Simulation summary

Compound, Symmetry, Theory, Volume per atom [Å3/atom]
Zr2W3B3, P21/m, DFT (r2SCAN), 13
Cr1 Nb9 O6, "P4mm, #99", DFT (r2SCAN), 14